DFT results

reduced-density amorphous InGaZnO4 (ρ = 4.75 g cm⁻³), 11 O atoms (those within 4 Å of the defect) at an O vacancy (charge 0; the missing O was bonded to 1 In, 1 Ga and 1 Zn; nearest metals In at 1.5 Å, Zn at 1.7 Å, Ga at 2.7 Å, Zn at 2.9 Å and Zn at 3.5 Å) by DFT-r2SCAN (remark: not checked against measurements; a learned potential made the glass; includes a lasting rearrangement of the glass) → average O 1s XPS binding-energy shift (initial-state approximation, referenced to the same atoms without the defect) -0.29 eV